Calculated properties

PBEsol ΔSCF on r2SCAN geometries run on O1 Zn1, Al_Zn-Ag_Zn pair, charge 0, atom: Ag with 4 O at 2.24 to 2.37 Å, part of the defect (remark: such values missed their lab check, which had only other elements) finished: core-level Ag 3d binding-energy shift (relative to Ag on Zn's site at charge -1) = 0.51 eV
RPBE + transition-state theory with a kT/h prefactor run on V_O defect in the vicinity of the polar-face 4H-SiC/nitrided SiO₂ interface, 5.6 Å into the amorphous SiO2 from interface 1, the Si face, (0001), of 4H-SiC against nitrided SiO2, total charge 0, reaction: Si-Si + HF → Si-F + H-Si (remark: one path at one site in one model; may include a change elsewhere in the stack; more than one step, with one saddle converged; not checked against measurements) finished: log10 of the zero-point-corrected reverse rate per second (at 125 °C) = -33.5, log10 of the zero-point-corrected reverse rate per second (at 400 °C) = -14.3
DD-r2SCAN run on Al1 N1, Oᵢ defect, net spin 0 μB at charge 0 and 1 μB at charge -1 (remark: one charge is never the lowest (negative U); one vibration describes it poorly; from an extrapolated curve; such values missed their lab check) finished: Huang Rhys factor (charge -1, from the geometry of charge 0) = 87
HISS + one-dimensional multiphonon theory with HSE06 coupling run on rutile TiO₂, Al_Ti defect, net spin 1 μB at charge 0 and 0 μB at charge -1 (remark: depends on the cell's size; the host also self-traps holes; from an extrapolated curve; other routes probably dominate; such values missed their lab check badly, and real capture can be far faster) finished: direct multiphonon capture cross-section at 300 K (hole capture at charge -1) = 6.6e-15 cm²
TASK on r2SCAN geometries run on ZnTe (F-43m) with Na on 1.56% of the Zn sites (2.8×10²⁰ cm⁻³), periodic array of neutral dopants, at the undoped r2SCAN+rVV10 lattice, no spin-orbit coupling (remark: not checked against measurements) finished: number of free holes per dopant = 1
r2SCAN meta-GGA run on an O vacancy near the interface of Al2O3 on In-terminated InP(001), 2.5 Å into the amorphous Al2O3 from interface 1, the upper cation-terminated (001) face of InP against Al2O3, at a site bonded to 3 Al (remark: one site in one model; shallow levels aren't counted; includes a wider rearrangement of the stack; a lower structure may be missing) finished: stable charge across the gap of InP = 2 e
HISS run on an O vacancy with added H near the interface of amorphous Al2O3 on amorphous SiO2, 5.2 Å into the amorphous Al2O3 from interface 1 (remark: one site in one model; shallow levels aren't counted; the passivant doesn't stay bonded at the defect; includes a wider rearrangement of the stack; its depth differs with its charge) finished: stable charge with the Fermi level at the VBM of amorphous Al2O3 = 3 e, stable charge with the Fermi level at the CBM of amorphous Al2O3 = -1 e
r2SCAN+rVV10 on rev-vdW-DF2 geometries run on bare Au(111) surface, ordered monolayer of the alcohol C18H38O (R-OH → RO* + ½ H2, R = octadecyl), 3.92 molecules per nm², 2 per cell (remark: this kind of calculation missed its lab check; such changes were mostly too negative; without the herringbone reconstruction) finished: change in work function on coating = -0.69 eV
r2SCAN ΔSCF on r2SCAN+rVV10 geometries run on clean Cu(111) surface, surface Cu atom (bonded to 9 Cu, and to S of the adsorbate; level with the adsorbate-free surface's top heavy atom) beside intact adsorbed SF4, coverage 1.14 per nm² (remark: its lab check passed, but had no case like this) finished: core-level Cu 2p3/2 binding energy (from the Fermi level, calibrated to one measured line) = 933.02 eV, core-level Cu 2p3/2 binding-energy shift (relative to the substrate's own line) = 0.21 eV, initial-state part of the Cu 2p3/2 shift (relative to the substrate's own line) = 0.32 eV, final-state (screening) part of the Cu 2p3/2 shift (relative to the substrate's own line) = -0.11 eV
r2SCAN meta-GGA run on In-Ga-Zn oxide (amorphous, 1:3:2 metal atomic ratio), 11 non-hydroxyl O atoms (those within 4 Å of the defect) at interstitial H (charge -1; as a hydroxyl; nearest metals Zn at 2.7 Å, Ga at 2.7 Å, Ga at 2.9 Å, In at 2.9 Å and Ga at 3.2 Å) (remark: not checked against measurements; a learned potential made the glass; metals trap two of the electrons, and in HSE06 such forms are almost never as stable as charge +1; without the cell's charged background, about 0.2 eV higher per unit of positive charge) finished: mean initial-state O 1s binding-energy shift (relative to the same atoms without the defect) = -0.02 eV
PW6B95-D3(BJ)//ωB97X-D3(BJ) run on protolysis reaction ReF₆(g) + HN(CH₃)₂(g) → Re(N(CH₃)₂)F₅(g) + HF(g) (remark: the same calculation in ωB97M-V missed its lab check on activation energies; strong spin-orbit coupling is left out) finished: activation enthalpy at 298 K (from separated reactants, doublet path) = 29.9 kJ/mol
r2SCAN meta-GGA run on amorphous indium-gallium oxide (1:1 In:Ga), O atom (bonded to 1 In and 2 Ga; 2.76 Å from the defect) at an O vacancy holding two H (charge 0; as two H on metals; the missing O was bonded to 3 In and 1 Ga; nearest metals In at 1.9 Å, In at 2.1 Å, Ga at 2.4 Å, In at 2.5 Å and In at 3.9 Å) (remark: such values missed their lab check; a learned potential made the glass) finished: quadrupole coupling C_Q of ¹⁷O = 4.38 MHz, field-gradient asymmetry η = 0.23
RPBE run on Mg_3 on TiN(111):NH, with NH in all sites of the next N layer, unreacted with the surface (remark: the same calculation in r2SCAN+rVV10 missed its lab check; an idealized termination) finished: energy of the heaped or upright form less the flat-lying form = 0.38 eV
r2SCAN meta-GGA run on an extra F atom in amorphous TaC, mean over cells (remark: not checked against measurements; a site's energy may be too low, if the glass itself settled; a most stable site has a host atom moved to another place, and a lower one may have been missed; an unconverged hop may be higher; leaves out a cell with no converged saddle; a learned potential made the glass) finished: zero-point correction to the activation energy of diffusion = 0.00 eV
HSE06 hybrid DFT run on monoclinic HfO2 [P21/c], C on O's site next to Sn on Hf's site, on the O site with 3 Hf neighbours at a mean 2.08 Å, net spin 1 μB at charge +3 and 0 μB at charge +2 (remark: it has rearranged away from the named sites; one charge is never the lowest (negative U)) finished: transition level above valence band (+3/+2) = 2.15 eV, transition level below conduction band (+3/+2) = 3.57 eV
r2SCAN+rVV10 run on polar orthorhombic (Pca21) ZrO2 with uncompensated vacancies on 3.12% of the O sites, clamped to the polar phase's (001) plane at +2% biaxial strain, in its own lowest orientation, Zr32O62 cell finished: mean Bader charge of Zr = 2.61 e, mean Bader charge of O = -1.35 e
G0W0@ωB97X-D3(BJ)//ωB97X-D3(BJ) run on gaseous SiCl(NH2)3, name: triaminochlorosilane (remark: not checked against measurements) finished: binding energy of occupied level 12 (counted from the highest, with levels of like energy grouped) = 24.7 eV, binding energy of occupied level 13 (counted from the highest, with levels of like energy grouped) = 26.6 eV, binding energy of occupied level 14 (counted from the highest, with levels of like energy grouped) = 27.5 eV
PBEsol on rescaled r2SCAN geometries run on ZrO2 [P42/nmc], cleavage on the (100) plane, tetragonal structure, cut between atomic planes 1.80 Å apart, with Zr and O outermost on both sides (remark: not checked against measurements; may depend on the slab's thickness) finished: relaxed work of separation (both faces together, in the 1×1 cell) = 2.65 J/m²
rev-vdW-DF2 run on COOH on CO-precovered Mo(321) (9.0 CO/nm²), 1.11 nm² cell (remark: this method missed its lab check on clean surfaces; the layer rearranges into a higher form than its reference, and a lower one may exist; the layer has a lower arrangement that the search missed; the search may have missed a lower arrangement of the layer) finished: formation energy (against H2O(g), CH4(g) and H2(g)) = 0.76 eV, change in adsorption energy from the clean surface (positive if weaker) = 0.38 eV
HSE06-D3(BJ)//r2SCAN+rVV10 run on HfF₄(100) surface with one added formula unit of HfF₄, reaction Hf(NMe2)2* + 2 F* → HfF2(NMe2)2(g) at the added Hf atom (originally bonded to 6 F), 1.52 nm² cell (remark: not checked against measurements) finished: desorption energy of the etch product = 2.06 eV
HSE06 hybrid DFT run on an O vacancy near the interface of nitrided SiO2 on Si(001), 1.1 Å into the amorphous SiO2 from interface 1, at a site bonded to 2 Si (remark: one site in one model; one charge is only metastable; this method missed its lab check) finished: mass-weighted displacement ΔQ between the charge states (+2/+1) = 3.4 amu^½ Å
r2SCAN meta-GGA run on substitutional Si on the Co sublattice at the B20 CoSi(001)/Ti(0001) coincidence interface, substituting for Co 1.1 Å from the interface plane, one antisite atom per 1.15 nm², matched at 6:15 surface cells, rotated by 0°, Ti strained by 3.4% and -0.5% (remark: not checked against measurements; an idealized interface, with no sites tried inside the Ti; the partner has distorted; r2SCAN probably overstates its magnetism; a lower, rearranged form isn't counted; may not be fully relaxed; the host has moments that may be an artifact; the interface was relaxed in a higher electronic state) finished: segregation energy from a substitutional site in bulk CoSi (negative if bound) = -1.53 eV
PBEsol on rescaled r2SCAN geometries run on Si2 Zr1 [Cmcm], unsupported nanowire of diameter 0.93 nm with its axis along [001], made, 15 atoms per repeat, as Zr5Si10 (remark: not checked against measurements; partly reconstructed from the ideal cut) finished: excess energy over the bulk crystal (0 K) = 0.951 eV/atom, excess energy per nominal surface area (0 K) = 2.16 J/m²
r2SCAN meta-GGA run on N1 Nb1 [Fm3̄m], in tension along [221], other stresses relaxed (remark: in r2SCAN the structure is unstable, or nearly so, even before it's strained) finished: strain energy (at 8.8% tensile strain) = 47.1 meV/atom, strain energy (at 10% tensile strain) = 55.9 meV/atom
HSE06 hybrid DFT run on N on Si's site near the interface of pseudomorphic Si0.75Ge0.25 on Si(001), 7.2 Å into the Si from interface 1, at a site bonded to 4 Si (remark: one site in one model) finished: net spin moment (charge state 0) = 1 μB, length of the N atom's shortest bond, to Si (charge state 0) = 1.835 Å, intrinsic atomic orbital (IAO) charge of the N atom (charge state 0) = -0.96 e, largest Hirshfeld spin of one atom, on Si (charge state 0) = 0.48 μB
r2SCAN ΔSCF run on amorphous indium-gallium oxide (2:1 In:Ga), In atom (neighbours O at 2.11, 2.13, 2.15, 2.24, 2.25 and 2.39 Å; nearest metal In at 3.35 Å; 3.11 Å from the defect) at interstitial H (charge +1; as a hydroxyl; nearest metals Ga at 2.4 Å, In at 2.6 Å, Ga at 2.9 Å, In at 2.9 Å and In at 3.1 Å) (remark: not checked against measurements; a learned potential made the glass; without the cell's charged background, about 0.2 eV higher per unit of positive charge) finished: core-level In 3d binding-energy shift (relative to its element's mean in the defect-free film) = 0.35 eV
TASK on r2SCAN geometries run on InGaZnO4 (R3m) with Hf on 4% of the Zn sites (4.9×10²⁰ cm⁻³), crystal with Ga and Zn in separate layers, periodic array of neutral dopants, at the undoped r2SCAN lattice, no spin-orbit coupling (remark: not checked against measurements) finished: Fermi level above the conduction band edge = 1.043 eV
DFT-LDA run on Ca and Ti co-doped wurtzite AlN (8.33% and 8.33% of cation sites, respectively), (0001) film at -1% biaxial strain, one quasi-random Al40Ca4Ti4N48 cell, uniform polarization reversal through the layered hexagonal structure (remark: not checked against measurements) finished: switching barrier = 401.2 meV per formula unit, energy of the reversed state relative to the start, with the dopants left in place = 14.0 meV per formula unit, spontaneous polarization (half the charge switched along c) = 132.7 μC/cm²
r2SCAN meta-GGA run on amorphous In-Ga-Zn oxide (In:Ga:Zn = 3:1:1), O atom (of a hydroxyl; neighbours Ga at 1.93 Å (which has 5 O), Ga at 2.11 Å (6 O), In at 2.62 Å (6 O); H at 0.982 Å; 0.98 Å from the defect) at interstitial H (charge +1; as a hydroxyl; nearest metals Ga at 2.4 Å, In at 2.6 Å, Ga at 2.6 Å, In at 2.9 Å and In at 2.9 Å) (remark: such values missed their lab check; a learned potential made the glass) finished: quadrupole coupling C_Q of ¹⁷O = -4.55 MHz, field-gradient asymmetry η = 0.88
r2SCAN+rVV10//rev-vdW-DF2 run on reaction CoCp(CO)2* → CoCp(CO)* + CO* on Co/Si-terminated CoSi(100) precovered with 15.4 H per nm², 1.56 nm² cell (remark: the same calculation in rev-vdW-DF2 missed its lab check on clean surfaces' barriers; the barrier may be too high, as the path starts above the reactants' lowest state; the slab's lower magnetic state isn't used) finished: activation barrier from the adsorbed reactant = 0.71 eV, energy of the transition state relative to the gas-phase reactant = -0.96 eV, energy of the transition state less that on the clean surface, both relative to the gas = 1.21 eV
transition-state theory with Eckart tunneling on CCSD(T)//ωB97X-D3(BJ) run on the gas-phase protolysis SiH2FN(CH3)2 + HF → SiHF2N(CH3)2 + H2 (remark: the same calculation in ωB97M-V missed its lab check on rates) finished: log10 of the rate constant in cm³ molecule⁻¹ s⁻¹ (100 °C, high-pressure limit) = -29.0, log10 of the rate constant in cm³ molecule⁻¹ s⁻¹ (200 °C, high-pressure limit) = -25.7, log10 of the rate constant in cm³ molecule⁻¹ s⁻¹ (300 °C, high-pressure limit) = -23.5, log10 of the rate constant in cm³ molecule⁻¹ s⁻¹ (400 °C, high-pressure limit) = -21.9
r2SCAN+rVV10 run on initially clean hexagonal La₂O₃(0001) slab in which 5.8 O nm⁻² have each been replaced by 2 Br, 1.20 nm² cell (remark: a rebuilt layer, which a real surface needn't reach) finished: mean Bader charge (added Br bonded to 4 La, with at least one of those over 0.6 Å above it) = -0.74 e, mean Br-La bond length (added Br bonded to 4 La, with at least one of those over 0.6 Å above it) = 3.213 Å